Q: What does PET-OMAD-S (machine-learned potential) give for CuAg [P3m1] (-2.25% (11-20) biaxial strain, out-of-plane dimension fixed)?
A: The energy relative to the unstrained cell is 13.73 meV/atom and the mean in-plane stress, positive in tension is -7.303 GPa.

Q: What does GGA-PBEsol give for In4P3As [R3m] (-1% isotropic strain within the (0001) plane)?
A: The energy relative to the unstrained cell is 2.231 meV/atom and the mean in-plane stress, positive in tension is -1.369 GPa.

Task: estimate the GGA-PBE result for Hg2CdMgTe4 [Pmm2] (-0.75% [001] uniaxial strain).
Answer: energy relative to the unstrained cell 0.149 meV/atom and uniaxial stress, positive in tension -0.158 GPa

Q: What does revTPSS give for rock salt PbSe (-2% isotropic strain within the (001) plane)?
A: The energy relative to the unstrained cell is 11.32 meV/atom and the mean in-plane stress, positive in tension is -3.299 GPa.